Relaxed structures from a DFT study of interstitial H near the interface of SiO2 on Si0.75Ge0.25(110) strained to Si

They can include metastable forms and reference structures, such as a clean host or a free molecule. Learned potentials proposed many of the starting structures, and made any amorphous part.

A periodic cell (Ge24H7O73Si128, net moment 1 μB), relaxed in HSE06:
232
Lattice="10.8886 0 0 0 11.5491 0 -0.1192 0.8476 31.2664" pbc="T T T"
Si 1.504 0.325 0.639
Si 1.516 4.1 0.553
Si 7.971 6.084 0.638
Si 7.94 2.171 0.651
Si 2.868 6.044 0.682
Si 1.471 7.906 0.665
Si 2.735 9.886 0.725
Si 2.906 2.208 0.788
Si 6.715 8.04 0.849
Si 8.07 9.945 0.81
Si 6.634 0.228 0.868
Si 6.69 4.142 0.853
Si 0.009 0.309 2.514
Si 9.504 2.209 2.462
Si 0.025 4.128 2.459
Si 9.5 6.028 2.469
Ge 0.02 7.956 2.58
Si 9.546 9.932 2.619
Si 4.032 6.053 2.716
Si 3.996 9.911 2.707
Si 5.351 0.254 2.796
Si 4.054 2.187 2.798
Ge 5.408 4.131 2.826
Ge 5.4 7.999 2.802
Si 1.243 0.274 4.546
Si 8.165 2.199 4.46
Si 1.292 4.168 4.489
Si 8.207 6.046 4.495
Si 6.79 0.296 4.625
Si 2.675 6.052 4.605
Si 1.306 7.947 4.618
Ge 2.651 9.907 4.646
Ge 8.19 9.911 4.601
Ge 2.617 2.205 4.653
Si 6.865 4.134 4.67
Si 6.835 7.949 4.675
Si 10.854 0.249 6.506
Ge 9.468 2.173 6.467
Ge -0.016 4.154 6.49
Si 4.095 6.047 6.501
Si 9.501 6.092 6.463
Si 10.86 7.985 6.547
Si 5.471 0.263 6.573
Ge 4.086 2.212 6.596
Si 5.483 4.147 6.568
Si 5.444 7.976 6.57
Si 4.095 9.903 6.567
Si 9.516 9.895 6.579
Ge 8.125 6.066 8.418
Ge 1.359 0.269 8.459
Si 6.802 0.273 8.505
Si 2.714 2.225 8.538
Si 8.15 2.193 8.466
Si 1.35 4.113 8.468
Si 6.786 4.101 8.508
Ge 2.718 6.064 8.459
Si 1.331 8.001 8.469
Si 6.752 8.012 8.525
Si 2.74 9.868 8.492
Si 8.149 9.902 8.494
Si 9.563 2.193 10.354
Si 0.02 4.107 10.403
Si 4.068 6.098 10.418
Ge 9.545 6.066 10.394
Si 0.018 8.025 10.428
Si 9.514 9.904 10.409
Si -0.008 11.805 10.432
Si 4.023 2.204 10.472
Ge 5.411 4.143 10.468
Si 5.427 7.99 10.472
Si 4.023 9.855 10.461
Ge 5.398 11.799 10.455
H 7.243 2.176 10.76
Si 8.036 2.195 12.191
Si 1.331 4.108 12.35
Ge 2.678 6.076 12.349
Si 2.681 2.189 12.391
Si 6.757 4.138 12.435
Ge 8.139 6.068 12.385
Si 1.301 8.025 12.406
Si 6.736 7.996 12.431
Si 2.708 9.895 12.414
Ge 8.166 9.89 12.386
Si 1.355 11.802 12.354
Si 6.748 11.794 12.424
Ge 9.506 2.22 14.204
Si 4.053 2.173 14.298
Si 5.408 4.083 14.345
Si 0.003 4.157 14.279
Ge 4.09 6.079 14.335
Si 9.531 6.07 14.305
Ge 0.008 11.782 14.328
Si 5.402 11.817 14.34
Si -0.028 7.983 14.354
Si 5.425 8.04 14.394
Si 4.019 9.915 14.39
Si 9.484 9.862 14.375
Si 1.45 4.099 16.14
Ge 8.192 2.196 16.237
Ge 8.071 6.059 16.188
Si 2.773 2.171 16.25
Si 6.736 4.094 16.263
Si 2.716 6.038 16.266
Si 8.073 9.911 16.256
Si 6.75 11.827 16.256
Si 1.345 11.856 16.319
Ge 1.293 7.974 16.368
Si 6.686 8.024 16.389
Si 2.696 9.924 16.369
Si 9.508 5.94 18.045
Si 0.185 4.202 18.059
Si 4.109 2.182 18.199
Si 9.665 2.331 18.151
Si 5.442 4.105 18.229
Si 4.032 5.984 18.2
Si 10.644 7.978 18.248
Si 9.402 9.979 18.164
Si -0.038 11.817 18.243
Si 5.446 11.799 18.208
Si 5.274 7.949 18.363
Si 3.99 9.981 18.369
O 8.589 5.496 19.343
H 3.187 2.174 19.372
O 8.619 2.75 19.354
O 1.039 4.345 19.477
O 6.414 11.731 19.537
O 6.382 4.098 19.59
O 3.109 5.967 19.558
O 8.521 10.131 19.551
O 0.85 11.597 19.611
O 3.117 10.29 19.744
O 6.081 7.687 19.795
Si 7.961 4.119 19.921
Si 1.908 5.338 20.423
Si 0.276 7.931 20.522
Si 7.417 10.871 20.46
Si 1.764 10.662 20.567
O 1.019 6.559 20.99
O 1.073 9.265 20.978
H 9.852 7.961 21.191
Si 6.108 8.198 21.323
O 6.654 9.719 21.297
O 8.287 4.112 21.476
O 8.072 11.906 21.512
O 2.487 4.516 21.673
O 1.947 11.471 21.942
O 4.633 8.229 22.003
O 6.988 7.223 22.291
O 3.072 2.107 22.58
O 4.938 3.971 22.568
Si 3.343 3.69 22.735
Si 8.719 4.598 22.932
Si 7.693 0.835 23.008
O 6.599 2.013 23.014
O 9.178 6.157 22.998
Si 2.067 0.981 23.152
O 9.952 3.717 23.458
Si 8.102 7.273 23.484
O 0.692 1.686 23.634
Si 6.073 3.417 23.593
Si 4.453 8.346 23.607
O 8.423 8.864 23.658
O 9.022 1.276 23.781
O 7.354 4.386 23.795
O 7.015 11.159 23.776
O 3.225 9.302 23.979
Si 10.2 2.29 24.182
O 4.107 6.879 24.215
O 5.834 8.914 24.247
O 2.932 4.057 24.267
Si 7.236 9.711 24.407
O 2.675 11.786 24.458
H 0.396 9.196 24.836
O 0.802 10.062 24.837
O 5.339 3.283 25.039
O 7.843 6.848 25.046
Si 2.397 10.274 24.972
Si 3.894 3.808 25.554
Si 3.607 6.708 25.749
O 10.118 2.538 25.788
O 2.006 6.967 25.863
O 7.603 9.933 25.962
O 10.297 7.154 26.137
O 9.073 4.885 26.34
O 4.003 5.242 26.302
Si 8.817 6.479 26.289
O 3.264 2.697 26.523
O 2.887 10.033 26.502
H 6.676 12.265 26.474
O 4.373 7.849 26.583
Si 0.811 7.045 26.944
Si 9.471 3.447 26.96
Si 6.783 10.9 26.987
O 5.328 10.273 27.191
Si 4.087 9.279 27.283
O 8.143 2.811 27.644
O 8.139 7.04 27.639
O 1.395 1.316 27.816
O 0.891 5.779 27.913
O 1.01 8.32 27.898
Si 2.665 2.296 27.954
O 10.495 3.602 28.205
O 7.504 10.9 28.431
O 9.889 12.041 28.571
O 2.188 3.645 28.716
O 9.696 9.445 28.734
O 3.764 1.513 28.848
Si 0.806 4.473 28.831
O 3.872 8.891 28.843
O 7.391 4.963 28.939
Si 7.469 3.368 29.009
Si 7.433 6.559 29.002
Si 0.56 12.132 28.982
O 5.949 2.856 29.101
O 5.927 7.151 29.09
Si 0.368 9.196 29.074
O 1.129 10.624 29.145
Si 8.945 10.831 29.101
Si 4.813 2.084 29.933
Si 4.774 7.997 29.853
O 8.32 2.932 30.328
O 8.319 6.989 30.3
O 0.681 1.332 30.412
O 0.566 4.862 30.381
O 0.494 8.528 30.536
O 3.786 6.995 30.658
O 8.845 10.923 30.703
O 5.521 0.927 30.806
O 4 3.064 30.928
O 5.521 9.003 30.868
H 3.565 10.751 30.857
H 5.593 5.032 31.007

A periodic cell (Ge24H7O73Si128, charge -1), relaxed in HSE06:
232
Lattice="10.8886 0 0 0 11.5491 0 -0.1192 0.8476 31.2664" pbc="T T T"
Si 1.504 0.326 0.649
Si 1.515 4.101 0.561
Si 7.971 6.084 0.646
Si 7.942 2.172 0.658
Si 2.867 6.045 0.689
Si 1.47 7.907 0.674
Si 2.735 9.886 0.734
Si 2.905 2.209 0.796
Si 8.07 9.945 0.82
Si 6.633 0.229 0.873
Si 6.689 4.142 0.858
Si 6.714 8.04 0.857
Si 0.01 0.311 2.523
Si 9.503 2.209 2.469
Si 0.025 4.127 2.467
Si 9.499 6.027 2.476
Ge 0.018 7.956 2.586
Si 9.545 9.934 2.626
Si 4.03 6.053 2.723
Si 3.994 9.911 2.717
Si 5.35 0.255 2.8
Si 4.051 2.187 2.806
Ge 5.407 4.13 2.83
Ge 5.398 7.999 2.809
Si 8.17 2.198 4.471
Si 1.288 4.166 4.502
Si 8.207 6.043 4.502
Si 1.239 0.276 4.559
Si 6.789 0.299 4.628
Si 2.673 6.051 4.613
Si 1.303 7.947 4.624
Ge 8.189 9.914 4.608
Ge 2.618 2.205 4.665
Si 6.864 4.131 4.674
Si 6.838 7.948 4.68
Ge 2.648 9.908 4.655
Si 10.847 0.256 6.518
Ge 9.444 2.173 6.498
Ge -0.023 4.146 6.503
Si 4.096 6.05 6.505
Si 9.498 6.088 6.472
Si 5.473 0.258 6.577
Ge 4.091 2.211 6.608
Si 5.486 4.151 6.573
Si 5.449 7.976 6.576
Si 10.852 7.984 6.55
Si 4.097 9.899 6.571
Si 9.514 9.898 6.587
Ge 8.122 6.062 8.428
Ge 1.365 0.26 8.464
Si 6.795 0.266 8.513
Si 2.712 2.223 8.546
Si 8.127 2.191 8.511
Si 1.356 4.117 8.474
Si 6.776 4.104 8.519
Ge 2.714 6.071 8.458
Si 1.321 8.001 8.47
Si 6.754 8.011 8.535
Si 2.738 9.858 8.493
Si 8.148 9.903 8.503
Si 9.592 2.19 10.352
Si 0.037 4.101 10.41
Si 4.055 6.106 10.422
Ge 9.55 6.056 10.404
Si 0.014 8.023 10.435
Si 9.519 9.91 10.418
Si 0.01 11.807 10.438
Si 4.025 2.205 10.476
Ge 5.395 4.157 10.468
Si 5.422 7.992 10.481
Si 4.013 9.852 10.465
Ge 5.387 11.791 10.455
H 6.993 2.185 10.596
Si 7.901 2.194 11.954
Si 2.679 2.187 12.392
Si 1.328 4.107 12.372
Si 6.75 4.148 12.425
Ge 2.673 6.074 12.359
Ge 8.142 6.062 12.397
Si 1.301 8.024 12.415
Si 6.75 7.994 12.431
Si 2.706 9.895 12.423
Ge 8.169 9.893 12.398
Si 1.352 11.8 12.376
Si 6.743 11.783 12.417
Ge 9.395 2.227 14.058
Si 4.061 2.172 14.297
Si -0.023 4.105 14.29
Si 5.421 4.081 14.344
Ge 4.101 6.076 14.338
Si 9.55 6.054 14.307
Ge -0.024 11.841 14.336
Si 5.415 11.818 14.342
Si -0.032 7.984 14.358
Si 5.433 8.04 14.393
Si 4.03 9.916 14.392
Si 9.503 9.88 14.378
Si 1.451 4.099 16.13
Si 2.775 2.17 16.247
Ge 8.241 2.196 16.202
Ge 8.076 6.054 16.182
Si 6.757 4.077 16.258
Si 2.722 6.034 16.265
Si 8.079 9.917 16.251
Si 6.772 11.845 16.257
Si 1.346 11.854 16.307
Ge 1.304 7.974 16.363
Si 6.699 8.025 16.384
Si 2.701 9.927 16.366
Si 9.516 5.936 18.039
Si 9.668 2.33 18.141
Si 0.193 4.196 18.051
Si 4.117 2.182 18.19
Si 5.456 4.102 18.214
Si 4.045 5.98 18.192
Si 10.648 7.979 18.238
Si 9.41 9.985 18.157
Si -0.027 11.823 18.236
Si 5.455 11.8 18.199
Si 5.282 7.949 18.353
Si 3.999 9.982 18.361
O 8.606 5.496 19.35
H 3.202 2.177 19.37
O 8.641 2.748 19.367
O 1.044 4.347 19.476
O 6.41 11.728 19.544
O 6.393 4.097 19.582
O 3.131 5.958 19.562
O 8.529 10.134 19.552
O 0.857 11.6 19.612
O 3.128 10.288 19.745
O 6.088 7.689 19.794
Si 7.971 4.117 19.912
Si 1.917 5.34 20.412
Si 0.285 7.931 20.507
Si 7.422 10.871 20.454
Si 1.771 10.661 20.558
O 1.035 6.565 20.985
O 1.078 9.266 20.977
H 9.867 7.957 21.191
Si 6.116 8.2 21.317
O 6.668 9.717 21.305
O 8.272 4.115 21.478
O 8.074 11.904 21.514
O 2.485 4.519 21.674
O 1.952 11.465 21.943
O 4.642 8.233 22.004
O 6.988 7.223 22.295
O 3.071 2.108 22.586
O 4.937 3.971 22.572
Si 3.341 3.692 22.732
Si 8.716 4.596 22.928
Si 7.692 0.833 23.005
O 6.596 2.009 23.021
O 9.178 6.154 23.006
Si 2.066 0.978 23.147
O 9.95 3.715 23.455
Si 8.103 7.272 23.483
O 0.69 1.682 23.635
Si 6.074 3.416 23.594
Si 4.46 8.347 23.606
O 8.428 8.862 23.662
O 9.019 1.275 23.786
O 7.355 4.382 23.802
O 7.017 11.158 23.781
O 3.232 9.302 23.982
Si 10.198 2.29 24.18
O 4.109 6.881 24.216
O 2.932 4.06 24.265
O 5.837 8.914 24.255
Si 7.24 9.71 24.408
O 2.671 11.787 24.46
H 0.416 9.179 24.793
O 0.808 10.05 24.843
O 5.338 3.283 25.041
O 7.842 6.849 25.048
Si 2.402 10.274 24.972
Si 3.892 3.809 25.552
Si 3.606 6.709 25.748
O 10.118 2.541 25.787
O 2.005 6.969 25.863
O 7.61 9.933 25.963
O 10.296 7.154 26.14
O 9.072 4.887 26.343
O 4 5.243 26.301
Si 8.815 6.48 26.291
O 3.261 2.698 26.522
O 2.893 10.037 26.503
H 6.679 12.263 26.475
O 4.371 7.848 26.586
Si 0.81 7.047 26.946
Si 9.471 3.448 26.962
Si 6.788 10.898 26.988
O 5.334 10.269 27.191
Si 4.09 9.278 27.285
O 8.145 2.811 27.648
O 8.138 7.042 27.642
O 1.396 1.319 27.82
O 0.892 5.781 27.913
O 1.011 8.322 27.9
Si 2.666 2.298 27.956
O 10.497 3.605 28.205
O 7.508 10.901 28.431
O 9.891 12.042 28.576
O 2.19 3.649 28.714
O 9.699 9.447 28.736
O 3.767 1.516 28.846
Si 0.808 4.475 28.834
O 3.875 8.893 28.844
O 7.392 4.965 28.934
Si 7.469 3.37 29.013
Si 7.431 6.561 29.006
Si 0.562 12.133 28.989
O 5.947 2.86 29.1
O 5.925 7.15 29.09
Si 0.371 9.198 29.079
O 1.132 10.625 29.143
Si 8.947 10.832 29.108
Si 4.813 2.087 29.936
Si 4.774 7.997 29.859
O 8.319 2.934 30.33
O 8.317 6.99 30.303
O 0.685 1.332 30.417
O 0.568 4.864 30.382
O 0.498 8.53 30.537
O 3.783 6.999 30.66
O 8.843 10.922 30.707
O 5.525 0.929 30.803
O 3.996 3.064 30.927
O 5.526 9.004 30.868
H 3.56 10.752 30.862
H 5.6 5.032 31.004

A periodic cell (Ge24H7O73Si128, net moment 1 μB), relaxed in HSE06:
232
Lattice="10.8886 0 0 0 11.5491 0 -0.1192 0.8476 31.2664" pbc="T T T"
Si 1.498 4.098 0.547
Si 1.485 0.322 0.628
Si 7.916 2.164 0.613
Si 7.938 6.071 0.633
Si 2.848 6.041 0.674
Si 1.449 7.903 0.656
Si 2.715 9.882 0.713
Si 6.61 0.222 0.846
Si 2.888 2.205 0.777
Si 6.657 4.13 0.832
Si 6.69 8.033 0.848
Si 8.044 9.939 0.802
Si 9.481 2.206 2.404
Si 0 4.123 2.446
Si 10.871 0.307 2.498
Si 9.468 6.019 2.457
Ge 10.863 7.952 2.553
Si 9.515 9.933 2.609
Si 4.007 6.045 2.71
Si 3.97 9.908 2.699
Si 5.333 0.247 2.779
Si 4.032 2.179 2.79
Ge 5.388 4.123 2.812
Ge 5.372 7.994 2.8
Si 8.161 2.194 4.406
Si 1.207 0.273 4.538
Si 1.258 4.159 4.482
Si 8.183 6.043 4.486
Si 6.774 0.293 4.609
Ge 2.588 2.199 4.641
Si 2.62 6.059 4.579
Si 1.25 7.943 4.585
Ge 2.598 9.891 4.62
Ge 8.166 9.902 4.594
Si 6.849 4.126 4.656
Si 6.807 7.943 4.672
Si 9.48 2.169 6.33
Si 5.404 0.227 6.519
Si 10.816 0.264 6.506
Ge 10.836 4.126 6.491
Si 5.413 4.178 6.512
Si 4.029 6.066 6.47
Si 9.485 6.085 6.452
Si 10.85 7.98 6.547
Si 4.034 9.879 6.534
Ge 4.062 2.208 6.58
Si 5.414 7.971 6.566
Si 9.498 9.892 6.57
Ge 7.834 2.187 8.003
Si 6.688 4.184 8.442
Ge 8.129 6.069 8.417
Si 6.708 11.729 8.443
Ge 1.332 0.279 8.468
Si 2.701 2.222 8.529
Si 1.323 4.096 8.477
Ge 2.703 6.049 8.466
Si 1.328 7.999 8.475
Si 6.744 8.008 8.519
Si 2.727 9.878 8.496
Si 8.152 9.892 8.495
H 8.914 2.177 9.391
Si 4.08 6.088 10.425
Ge 9.55 6.062 10.401
Si 0.025 8.025 10.436
Si 9.52 9.906 10.419
Ge 5.41 11.819 10.45
Si 4.013 2.202 10.463
Si 0.068 4.134 10.465
Ge 5.421 4.121 10.461
Si 5.435 7.99 10.475
Si 4.038 9.863 10.467
Si 0.046 11.77 10.497
Si 9.735 2.188 10.734
Si 2.703 2.187 12.404
Si 8.145 2.194 12.42
Si 1.38 4.127 12.391
Si 6.802 4.1 12.41
Ge 2.723 6.088 12.381
Ge 8.151 6.06 12.392
Si 1.326 8.026 12.411
Si 6.754 7.996 12.435
Si 2.756 9.879 12.445
Ge 8.179 9.898 12.395
Si 1.408 11.778 12.399
Si 6.794 11.833 12.405
Si 4.085 2.173 14.304
Ge 9.548 2.219 14.325
Si 5.45 4.074 14.329
Si 0.035 4.16 14.311
Si 9.555 6.069 14.313
Si 5.444 11.827 14.329
Ge 4.145 6.082 14.353
Si -0.004 7.984 14.359
Si 5.475 8.04 14.419
Si 4.074 9.911 14.411
Si 9.508 9.865 14.385
Ge 0.043 11.777 14.363
Si 1.487 4.104 16.161
Ge 8.108 6.056 16.205
Si 2.802 2.169 16.257
Ge 8.222 2.193 16.333
Si 6.768 4.092 16.259
Si 2.755 6.04 16.274
Si 8.11 9.915 16.273
Si 1.383 11.848 16.345
Si 6.779 11.826 16.261
Ge 1.327 7.975 16.37
Si 6.732 8.024 16.409
Si 2.736 9.923 16.384
Si 0.223 4.199 18.08
Si 9.548 5.939 18.061
Si 4.14 2.181 18.202
Si 9.701 2.333 18.221
Si 5.47 4.105 18.218
Si 4.065 5.987 18.208
Si 9.438 9.983 18.182
Si 5.471 11.794 18.211
Si 10.682 7.98 18.258
Si 0 11.819 18.271
Si 5.311 7.947 18.373
Si 4.023 9.974 18.387
H 3.219 2.178 19.376
O 8.632 5.503 19.363
O 8.707 2.763 19.462
O 1.079 4.348 19.494
O 6.454 11.735 19.53
O 6.429 4.084 19.561
O 3.143 5.979 19.567
O 8.552 10.126 19.569
O 0.892 11.595 19.632
O 6.11 7.68 19.808
O 3.152 10.277 19.764
Si 7.993 4.135 19.949
Si 1.946 5.346 20.434
Si 0.308 7.931 20.535
Si 7.441 10.871 20.466
Si 1.801 10.656 20.588
O 1.052 6.562 21.004
O 1.101 9.264 21
H 9.881 7.956 21.197
Si 6.127 8.201 21.333
O 6.665 9.723 21.299
O 8.227 4.176 21.517
O 8.087 11.905 21.522
O 2.53 4.524 21.68
O 4.649 8.229 22.008
O 1.985 11.471 21.958
O 7.008 7.231 22.302
O 3.104 2.113 22.59
O 4.971 3.979 22.594
Si 3.376 3.696 22.747
Si 7.713 0.835 23.018
O 6.629 2.021 23.034
Si 8.721 4.612 22.967
O 9.193 6.167 23.044
Si 2.095 0.991 23.161
O 9.962 3.71 23.436
Si 8.111 7.287 23.503
O 0.717 1.698 23.636
Si 6.097 3.418 23.627
Si 4.46 8.35 23.612
O 8.433 8.878 23.674
O 9.051 1.262 23.785
O 7.023 11.166 23.787
O 7.378 4.38 23.86
O 3.231 9.307 23.978
Si 10.218 2.292 24.177
O 4.11 6.883 24.219
O 2.947 4.064 24.272
O 5.839 8.921 24.252
Si 7.239 9.719 24.419
O 2.693 11.794 24.471
H 0.394 9.214 24.808
O 0.806 10.077 24.819
Si 2.4 10.28 24.969
O 5.343 3.272 25.061
O 7.827 6.868 25.061
Si 3.898 3.809 25.566
O 10.124 2.555 25.78
Si 3.606 6.708 25.751
O 2.003 6.959 25.861
O 7.598 9.94 25.977
O 10.289 7.166 26.135
O 9.071 4.898 26.334
O 4.009 5.246 26.309
Si 8.81 6.491 26.294
H 6.667 0.721 26.49
O 3.248 2.702 26.525
O 2.873 10.031 26.502
O 4.366 7.852 26.585
Si 9.459 3.455 26.948
Si 0.804 7.046 26.938
Si 6.769 10.903 26.997
O 5.312 10.279 27.189
Si 4.074 9.281 27.283
O 8.12 2.819 27.611
O 8.135 7.045 27.647
O 1.365 1.321 27.804
Si 2.638 2.296 27.949
O 0.872 5.781 27.909
O 1.007 8.323 27.89
O 10.468 3.606 28.206
O 7.482 10.892 28.445
O 9.864 12.039 28.569
O 2.163 3.644 28.714
O 9.684 9.442 28.721
O 3.728 1.504 28.843
Si 0.783 4.475 28.828
O 3.854 8.896 28.842
O 7.352 4.962 28.916
Si 7.435 3.366 28.974
Si 7.411 6.557 28.997
Si 0.537 12.133 28.974
O 5.915 2.848 29.066
O 5.91 7.157 29.086
Si 0.357 9.197 29.062
O 1.111 10.627 29.136
Si 8.929 10.822 29.102
Si 4.753 7.997 29.85
Si 4.788 2.079 29.915
O 8.285 2.923 30.289
O 8.297 6.974 30.3
O 0.661 1.334 30.404
O 0.543 4.864 30.378
O 0.482 8.524 30.521
O 3.764 6.992 30.649
O 8.837 10.904 30.705
O 5.501 0.921 30.782
H 3.545 10.744 30.846
O 3.984 3.059 30.917
O 5.495 9.001 30.871
H 5.561 5.029 30.986
